At the r²SCAN+SOC level, a neutral oxygen interstitial (O_{i}) in Au2Ba5O8 (#139) (30-atom supercell) (remark: doubtful: the moment doesn't fit the electron count, so bands are partly filled on this k-mesh) shows a total spin magnetic moment of the cell of 1.528 μ_B, a largest atomic spin magnetic moment of 0.666 μ_B and a largest single-atom μ_orb (magnitude) of 0.010 μ_B.

At the MS0 level, Hg substituting for Al in FeAl (Pm-3m) (12.5% Hg) shows a total spin magnetic moment of the cell of 17.14 μ_B and a largest atomic spin magnetic moment of 2.270 μ_B.

According to TASK, a substitutional carbon impurity at the gallium site (C_{Ga}) in chalcopyrite GaCuS2 (25% C doping) has a total spin magnetic moment of the cell of 1 μ_B and a largest atomic spin magnetic moment of 0.251 μ_B.

At the r²SCAN+rVV10 level, a substitutional cobalt impurity at the silver site (Co_{Ag}) (next to 7 Ag and 3 Te) in Ag3RbTe2 (#2) (1/18 substitution) shows a total spin magnetic moment of the cell of 2 μ_B and a largest atomic spin magnetic moment of 1.875 μ_B.